First-principles data

Q: What does rev-vdW-DF2 give for W(OH)F4* dissociation to WF4* + OH* on Si-terminated WSi2(112) (tetragonal phase)?
A: The transition-state W–O bond length for the bond being broken is 2.98 Å, the ν‡ (magnitude of the imaginary frequency, fixed slab) is 53 cm^-1, the net Bader charge on the adsorbate in the activated complex is -1.51 e and the ZPE correction to the forward barrier is -0.03 eV.